First-principles data

PBEsol+SOC run on Co3Cu3Sn2 [Pmmm] finished: net moment = 0.13 μB/atom
BEEF-vdW run on TiCo [Pm-3m], +1% biaxial strain in the (110) plane finished: net moment = 0.45 μB/atom
DFT-PBEsol run on ordered FeCo2Si0.25Ge0.75 [Pm-3m] finished: net moment = 1.31 μB/atom
hybrid DFT (HSE06) run on Sc2Ru3Co [R-3m], +2% [0001] uniaxial strain, lateral dimensions fixed finished: net moment = 0.11 μB/atom
DFT-PBE run on Lu3Fe4Ge4 [Immm] finished: net moment = 0.00 μB/atom
DFT-PBEsol run on Fe5Pt4 [I4/mmm], ferromagnetic order finished: net moment = 1.67 μB/atom
DFT-PBEsol run on Co4Au5 [I4/mmm], spins alternating (001) planes finished: net moment = 0.00 μB/atom
DFT (r2SCAN) run on Co2AlSi [Fm-3m], ferromagnetic order finished: net moment = 0.31 μB/atom
hybrid DFT (HSE06) run on CrRuP [Pnma], (001) biaxial strain, ε_∥ = +2.4%, ε_⊥ = 0 finished: net moment = 0.00 μB/atom
TASK run on NaMnAs [P4/nmm] (remark: not the ground state) finished: net moment = 1.40 μB/atom
PBEsol+SOC run on Zn2Fe3Ge [R-3m], ↑↑↓ finished: net moment = 0.23 μB/atom
DFT-PBEsol run on CrRu3Al2 [Cmmm] finished: net moment = 0.12 μB/atom
N12 run on Eu2BiSb2 [Immm], 2 GPa finished: net moment = 2.74 μB/atom
DFT (r2SCAN) run on FeIr3 [Pm-3m], +1.6% [001] uniaxial strain, lateral dimensions fixed finished: net moment = 0.00 μB/atom
TM run on HfTiVTe6 [P3m1], +1.6% isotropic strain within the (0001) plane finished: net moment = 0.14 μB/atom
DFT-PBEsol run on TaMo3O8 [R-3] finished: net moment = 0.55 μB/atom
WC run on ordered Hf0.5Zr0.5TiMnRu [P-4m2] finished: net moment = 0.07 μB/atom
PBEsol+SOC run on Mg6MnAs2 [P-62m], uniaxial strain ε = +1.5% along [0001] finished: net moment = 0.40 μB/atom
hybrid DFT (HSE06) run on Fe3CoMn2 [C2/m], -1.6% biaxial strain in the (001) plane (remark: doubtful: the run may have ended in a false, metastable or unconverged electronic or spin state) finished: net moment = 1.86 μB/atom
hybrid DFT (HSE06) run on CrAs2 [Pnnm], spins 90° spiral finished: net moment = 0.00 μB/atom
MS-B86bl run on ZrMnPt2 [Pmmm] (remark: not the ground state) finished: net moment = 0.00 μB/atom
DFT (r2SCAN) run on VWMoSe6 [P3m1] finished: net moment = 0.11 μB/atom
DFT (r2SCAN) run on PdCoNi4 [Pmmm] finished: net moment = 0.86 μB/atom
DFT (r2SCAN) run on V5Ru4Co [P4/mmm], -0.75% isotropic strain within the (001) plane finished: net moment = 0.54 μB/atom